- isolated neutral Pd–Lu diatomic system, lowest electronic state found, head-on collision, vs. center-of-mass energy: scalar-relativistic MP2 (remark: not checked against measurements) internuclear separation at closest approach for E = 1 eV 1.759 Å, internuclear separation at closest approach for E = 3 eV 1.698 Å, internuclear separation at closest approach for E = 10 eV 1.568 Å, internuclear separation at closest approach for E = 30 eV 1.389 Å, internuclear separation at closest approach for E = 100 eV 1.154 Å, internuclear separation at closest approach for E = 300 eV 0.938 Å
- amorphous Si3N4 with 4.3 NH2 and 4.3 NH per nm², MoCl5 adsorbed on a full inhibitor layer of 1,2-ethanedithiol (bound by ethanedithiol + NH2* → C2H5S2* + NH3; 3.4 per nm²), 1.16 nm² cell: transition-state theory on HSE06-D3(BJ)//r2SCAN+rVV10 (remark: not checked against measurements; one patch of a glass that a learned potential made; the reference layer relaxed to a lower form; the slab has a lower form; with estimated vibrations) Arrhenius activation energy for molecular desorption (400 °C) 1.14 eV, log10 of the molecular desorption rate constant in s⁻¹ at 250 °C 6.7, log10 of the molecular desorption rate constant in s⁻¹ at 400 °C 9.2, log10 of the molecular desorption rate constant in s⁻¹ at 550 °C 10.7
- wurtzite GaN co-doped with Li (12.5% of cation sites) and Ti (25% of cation sites), relaxed lattice parameters and positions (zero stress), one Ga30Ti12Li6N48 SQS, no configurational averaging: DFT-LDA (remark: not checked against measurements) open-circuit LA velocity along c, vL^D 6.78 km s⁻¹
- gas-phase reaction MoOF4 + Si(OH)(OSiH3)3 → Mo(OSi(OSiH3)3)(OH)F4, second reactant: a molecular model of a lone silanol; surface modeled: silica: PBE0-D3(BJ)//ωB97X-D3(BJ) (remark: not checked against measurements) ΔH of reaction at 298 K 8.1 kJ mol⁻¹